{"compound": "α-cristobalite SiO₂(101) with 4.9 F per nm² and adsorbed AlCl₃", "system": "molecular adsorbate, areal density 0.61 nm⁻²", "method": "HSE06-D3//r2SCAN+rVV10", "remark": "not checked against measurements; counts from the monomer, though the vapour can be largely dimers", "adsorption energy (negative if bound) [eV]": -0.75}
{"compound": "hydrogen atom transfer from adsorbed 1,3-cyclohexadiene to the Mo(110) surface to leave the adsorbed CH₂CHCHCHCHCH ring", "system": "chd: 1,3-cyclohexadiene", "method": "harmonic transition-state theory on r2SCAN+rVV10//rev-vdW-DF2", "remark": "the same calculation in rev-vdW-DF2 missed its lab check on barriers", "log10 of the forward rate constant in s⁻¹ (200 °C)": 11.3, "log10 of the forward rate constant in s⁻¹ (300 °C)": 11.7, "log10 of the forward rate constant in s⁻¹ (400 °C)": 11.9, "log10 of the backward rate constant in s⁻¹ (300 °C, per site at unit coverages)": 5.1, "log10 of the reaction probability per collision from the gas (300 °C)": 0.0}
{"compound": "[Ni(C₆H₄O₂)(OH)(H₂O)₃]⁻(aq)", "system": "octahedral, triplet, ligand bound by 2 phenolic O; ligand, in any protonation state: catecholate", "method": "ωB97M-V/SMD//B3LYP-D4 with no outer waters", "lowest Wiberg bond order from Ni to the ligand's phenolic O": 0.22, "highest Wiberg bond order from Ni to the ligand's phenolic O": 0.23, "Wiberg bond order from Ni to hydroxide": 0.22, "lowest Wiberg bond order from Ni to water": 0.10, "highest Wiberg bond order from Ni to water": 0.14}
{"compound": "gas-phase reaction W(iBu)Cl5 → WCl5 + iBu", "method": "a collision-limit estimate on ωB97M-V//PBE0-D3(BJ)", "remark": "not checked against measurements; spin-orbit coupling is treated only roughly; at the collision or kT/h limit", "log10 of an upper bound on the high-pressure rate constant in s⁻¹ (400 °C)": 13.1}
{"compound": "bare Ir(111)", "system": "O atom (in O2; bonded to O, and to 2 Ir of the surface) of reacted O3 (split into O2 (on Ir) and O (on Ir)), coverage 0.98 per nm²", "method": "r2SCAN ΔSCF on r2SCAN+rVV10 geometries", "remark": "not checked against measurements; other products may be lower", "core-level O 1s binding-energy shift (relative to O bonded to 2 O in gaseous O3, after adding the adsorbate-free surface's work function) [eV]": -10.49, "initial-state part of the O 1s shift (relative to O bonded to 2 O in gaseous O3, after adding the adsorbate-free surface's work function) [eV]": -4.73, "final-state (screening) part of the O 1s shift (relative to O bonded to 2 O in gaseous O3, after adding the adsorbate-free surface's work function) [eV]": -5.76}
{"compound": "substoichiometric polar Pca2_1 Hf₀.₅Zr₀.₅O₂ with uncompensated oxygen vacancies occupying 1.56% of the O sublattice", "system": "uniform switching with polar-spacer interchange, (001) film, ε_biax = -2%, one quasirandom Hf₁₆Zr₁₆O₆₃ cell", "method": "r2SCAN", "remark": "not checked against measurements", "switching barrier [meV per formula unit]": 62.1, "energy of the reversed state relative to the start, with the dopants left in place [meV per formula unit]": 6.4, "spontaneous polarization (half the charge switched along c) [μC/cm²]": 58.9}
{"compound": "cyclo[CCCHCHCH](a) → CHCHCHCC(a) step on a NiSi(111) slab with mixed Ni–Si termination", "method": "r2SCAN+rVV10//rev-vdW-DF2", "remark": "not checked against measurements", "reaction energy (each species adsorbed separately) [eV]": 0.67}
{"compound": "amorphous Ga₂O₃", "system": "O atom (bonded to 3 Ga; 2.04 Å from the defect) at interstitial H (charge -1; as a hydroxyl; nearest metals Ga at 2.5 Å, Ga at 2.5 Å, Ga at 2.6 Å, Ga at 2.7 Å and Ga at 2.7 Å)", "method": "HSE06 on r2SCAN geometries", "remark": "such values missed their lab check; a learned potential made the glass; metals trap two of the electrons, and in HSE06 such forms are almost never as stable as charge +1; includes a lasting rearrangement of the glass", "quadrupole coupling C_Q of ¹⁷O [MHz]": 5.60}
{"compound": "monoclinic (P21/c) HfO₂ where La occupies 12.5% of the cation sites and F occupies 6.25% of the anion sites", "system": "stress-free, Hf₂₈La₄O₆₀F₄ SQS supercell, one configuration", "method": "HSE06 on r2SCAN+rVV10 geometries", "remark": "not checked against measurements", "highest filled level relative to the polar Pca21 phase's (aligned at the anions) [eV]": -0.04, "lowest empty level relative to the polar Pca21 phase's (aligned at the anions) [eV]": -0.02}
{"compound": "gaseous Ga(SiH3)", "system": "name: (silyl)gallium", "method": "ωB97M-V//ωB97X-D3(BJ)", "Ga 4p share of the extra electron's orbital in the relaxed anion [%]": 90, "H 1s share of the extra electron's orbital in the relaxed anion [%]": 5, "root-mean-square radius of the extra electron's orbital in the relaxed anion [Å]": 2.4}
{"compound": "the reaction Cu(Cp)* → Cu* + (Cp)* on Al-terminated θ-CuAl2(001)", "method": "rev-vdW-DF2", "remark": "this method puts whole depositions too far uphill; the surface itself rearranges", "reaction energy (each species adsorbed separately) [eV]": 0.07}
{"compound": "lone hafnium adatom on suspended monolayer 1H-MoS₂ with one Mo and three of its coordinating S atoms missing, cut from the upper surface", "system": "landing site for approach from below", "method": "r2SCAN+rVV10", "remark": "this method missed its lab check", "height above the sheet's mid-plane [Å]": -0.17}
{"compound": "clean a-InGaZnO₄ slab", "system": "F atom (bonded to Zn and In of the surface) of reacted HF (split into F (on In and Zn) and H (on O)), surface concentration Γ = 0.86 nm⁻²", "method": "r2SCAN ΔSCF on r2SCAN+rVV10 geometries", "remark": "not checked against measurements; one small patch, and a learned potential made the glass; other products may be lower", "core-level F 1s binding-energy shift (relative to F bonded to H in gaseous HF) [eV]": -3.55, "initial-state part of the F 1s shift (relative to F bonded to H in gaseous HF) [eV]": 0.44, "final-state (screening) part of the F 1s shift (relative to F bonded to H in gaseous HF) [eV]": -3.99}
{"compound": "gaseous GaCl2(dmae)", "system": "name: dichloro(2-dimethylaminoethoxo)gallium", "method": "ωB97X-D3(BJ)", "Hirshfeld charge on the Ga atom [e]": 0.46, "Hirshfeld charge on each Cl atom [e]": -0.25, "Hirshfeld charge on the 2-dimethylaminoethoxo ligand [e]": 0.04}
{"compound": "rutile TiO2", "space_group": "P42/mnm", "system": "Nb on Ti's site", "method": "r2SCAN with HSE06 band edges + a polaron self-interaction correction", "remark": "this method missed its lab check on levels", "zero phonon line (hole capture at charge 0) [eV]": 3.21, "relaxation energy (hole capture at charge 0) [eV]": 0.66, "mean phonon energy (hole capture at charge 0) [meV]": 80, "lower bound on the Huang Rhys factor (hole capture at charge 0)": 8.2, "classical barrier to nonradiative capture (hole capture at charge 0) [eV]": 2.46, "emission width at 300 K (hole capture at charge 0) [eV]": 0.57}
{"compound": "O vacancy near the interface of m-HfO₂(001) on a-SiO₂", "system": "6.0 Å into the amorphous SiO2 from interface 1, total charge 0, reaction: Si-Si + H2 → Si-H + H-Si", "method": "r2SCAN+rVV10 + transition-state theory with a kT/h prefactor", "remark": "one path at one site in one model; an end point may not be fully relaxed; not checked against measurements", "log10 of the zero-point-corrected reverse rate per second (at 125 °C)": -17.5, "log10 of the zero-point-corrected reverse rate per second (at 400 °C)": -4.9}